Computed values

* Ba2TiNbO6 (P4/mmm): MACE-MPA-0 (machine-learned potential) minimum optical phonon frequency ω_min at the Γ point (imaginary modes negative) -97.75 1/cm
* CdNO2Ta (P4mm): HISS+SOC minimum optical phonon frequency ω_min at the Γ point (imaginary modes negative) -82.04 1/cm
* C2LiN3 (Cmcm): PET-MAD-S 1.6+D3(BJ) (machine-learned potential) minimum optical phonon frequency ω_min at the Γ point (imaginary modes negative) 54.35 1/cm
* Au3Sc5 (P4/mmm): r²SCAN minimum optical phonon frequency ω_min at the Γ point (imaginary modes negative) 45.86 1/cm
* AsBIn3P3 (Amm2): PET-OMat-S (machine-learned potential) minimum optical phonon frequency ω_min at the Γ point (imaginary modes negative) -26.71 1/cm
* plutonium disilicide (P6/mmm): HSE06 (remark: not the ground state; doubtful) minimum optical phonon frequency ω_min at the Γ point (imaginary modes negative) 101.2 1/cm
* CsCuF4 (P4/mmm): SevenNet-0 (machine-learned potential) minimum optical phonon frequency ω_min at the Γ point (imaginary modes negative) 60.73 1/cm
* Nb6C3N (R3): PET-MAD-S 1.6 (machine-learned potential) minimum optical phonon frequency ω_min at the Γ point (imaginary modes negative) 160.7 1/cm
* C4CrV2Zr (R3m): MACE-MPA-0 (machine-learned potential) minimum optical phonon frequency ω_min at the Γ point (imaginary modes negative) 106.6 1/cm
* C16H6F4N2O2 (P2_1/c), pressure: 6 GPa: rVV10 minimum optical phonon frequency ω_min at the Γ point (imaginary modes negative) 60.02 1/cm
* Au7Co (Fm-3m): r²SCAN (remark: not the ground state) minimum optical phonon frequency ω_min at the Γ point (imaginary modes negative) 37.60 1/cm
* GaNiSc (P-62m): PET-OMat-S (machine-learned potential) minimum optical phonon frequency ω_min at the Γ point (imaginary modes negative) 122.2 1/cm
* CrN2Zr (P-6): PET-OMat-S (machine-learned potential) minimum optical phonon frequency ω_min at the Γ point (imaginary modes negative) 159.6 1/cm
* WNi3 (P21/m): EAM (force field) (remark: doubtful: it relaxed to a cell whose proportions differ from the given one's by over 8%) minimum optical phonon frequency ω_min at the Γ point (imaginary modes negative) 66.52 1/cm
* CSbV2 (P6_3/mmc): PBEsol minimum optical phonon frequency ω_min at the Γ point (imaginary modes negative) 74.27 1/cm
* Hg2PoTe (P4/mmm): LDA minimum optical phonon frequency ω_min at the Γ point (imaginary modes negative) 14.65 1/cm